Computed values

Task: estimate the hybrid DFT (HSE06) result for K2HgSnS4 (space group I-42m).
Answer: calculated band gap 3.0 eV

Task: estimate the r²SCAN+rVV10 result for the (12-30) Li3Ag3Sn surface (space group P6_3/m).
Answer: γ_surf 0.9 J m-2